Calculated properties

monoclinic SrScAlTiO6 (space group #14) by DFT (r2SCAN) -> electronic contribution to the dielectric constant from r2SCAN 3.58